Crystal  Case  Functional  Remark  s-like net spin within the atom's PAW radius [electrons]  α minus β p-electron population in the atom's PAW sphere [electrons]
amorphous InGaZnO4 generated with a cooling rate of 270 K/ps  O atom (neighbours Ga at 1.83 Å (which has 3 O), In at 2.05 Å (4 O), In at 2.15 Å (6 O); 3.7 Å from the defect) at an O vacancy holding one H (charge 0; as H on metal; the missing O was bonded to 2 In and 1 Ga; nearest metals In at 2.0 Å, In at 2.1 Å, Ga at 2.2 Å, Ga at 3.4 Å and In at 3.5 Å)  r2SCAN  a learned potential made the glass; the structure isn't a minimum in HSE06; this form is never the stable one in HSE06  0.005  0.076